Simulation summary

* LaPd5 intermetallic in No. 65: DFT (PBEsol) lattice parameter a 5.301 Å, cell parameter along the b axis 9.187 Å, c-axis lattice parameter 4.413 Å, density 10.37 g/cm^3, average nearest-neighbor distance 2.731 Å, mean separation ⟨d⟩ between lanthanum and its 18 closest neighbors 3.320 Å
* Sc2Ni6Si in C2/m: r2SCAN meta-GGA lattice parameter a 8.547 Å, cell parameter along the b axis 5.032 Å, c-axis lattice parameter 5.522 Å, density 6.753 g/cm^3, average nearest-neighbor distance 2.355 Å, lattice angle β of the conventional cell 103.2 deg
* Rh2Al5 intermetallic in No. 194: r2SCAN meta-GGA lattice parameter a 7.897 Å, c-axis lattice parameter 7.839 Å [lab value: a = 7.893, c = 7.854 Å (D8_11)]
* Sc3Pd2In3 intermetallic in No. 189, Zn incorporated on the In sublattice, on 1 of 9 sublattice sites: r2SCAN meta-GGA lattice parameter a 7.405 Å, c-axis lattice parameter 3.380 Å, mean distance between the dopant and its 12 nearest neighbours 3.085 Å, ΔV/V (per-atom volumes) -1.131 %
* Ti3Ir2NiGa3 intermetallic in No. 189: r2SCAN meta-GGA lattice parameter a 7.099 Å, c-axis lattice parameter 2.999 Å, density 10.10 g/cm^3, average nearest-neighbor distance 2.552 Å, mean separation ⟨d⟩ between gallium and its 12 closest neighbors 2.772 Å
* PuGa6 in P4/nbm: DFT (PBEsol) (remark: not the ground state) lattice parameter a 5.842 Å, c-axis lattice parameter 7.595 Å [lab value: a = 5.942, c = 7.617 Å (Ga6Pu type)]
* CaAl2SiO6 in No. 9, Zn incorporated on the Al sublattice (4-fold site), on 1 of 8 sublattice sites: HSE06 hybrid DFT lattice parameter a 9.777 Å, cell parameter along the b axis 8.617 Å, c-axis lattice parameter 5.297 Å, mean distance between the dopant and its 4 nearest neighbours 1.901 Å, ΔV/V (per-atom volumes) 1.620 %
* Ti2CrPt9 intermetallic in No. 123, Mo incorporated on the Cr sublattice, on 1 of 4 sublattice sites: r2SCAN meta-GGA lattice parameter a 3.919 Å, c-axis lattice parameter 11.76 Å, mean distance between the dopant and its 12 nearest neighbours 2.764 Å, ΔV/V (per-atom volumes) 0.313 %